Q: What does PBEsol on r2SCAN+rVV10 geometries give for perovskite SrTiO3:Bi,Sc (2 Bi_Sr + 2 Sc_Ti per 8 f.u.) (unstressed Cc phase, one quasi-random configuration, a ≤ b ≤ c in the pseudocubic frame) (remark: not checked against measurements)?
A: The mean Born effective charge of Ti along a is 6.53 e, the mean Born effective charge of Ti along b is 6.00 e, the mean Born effective charge of Ti along c is 6.00 e, the mean Born effective charge of Sc along a is 3.91 e, the mean Born effective charge of Sc along b is 4.60 e and the mean Born effective charge of Sc along c is 4.60 e.